Ge2S2SeTe in Pm, #6 by LAK -> density of states within about 0.2 eV of the Fermi energy 0.239 states/eV per atom
C4H6O2 in Fdd2, #43, under 2 GPa pressure by HSEsol -> calculated E_g 6.09 eV
C14H4Te12 in P-1, #2, under 4.5 GPa pressure by rVV10 -> density of states within about 0.4 eV of the Fermi energy 0.139 states/eV per atom
Ni7Ge4 in Imm2, #44 by GGA-PBEsol -> density of states within about 0.4 eV of the Fermi energy 0.523 states/eV per atom
Co3Rh5 in P4/mmm, #123 by r²SCAN (remark: doubtful; without LO-TO splitting) -> highest Γ-point phonon frequency 248 cm^-1
ScTaFeGe2 in C2/m, #12 by GGA-PBEsol -> mean atomic volume 15.4 A^3/atom
PdCo2PtSn2 in P3m1, #156 by GGA-PBEsol -> C13 105.2 GPa, C33 251.1 GPa, C44 30.44 GPa, max. atomic spin moment m_s 1.109 μB, Poisson's ratio ν_H in the Hill approximation 0.408, longitudinal wave velocity of the polycrystalline aggregate 4.170 km s⁻¹
Fe2CoNiB4 in Amm2, #38, biaxially strained by +0.5% in the (010) plane by GGA-PBEsol -> lattice parameter a 6.043 Å, b-axis lattice constant 2.813 Å, c 7.263 Å, mass per unit volume 7.331 g/cm3, mean distance to the closest neighbouring atom 1.963 Å, min. B–1NN distance 1.831 Å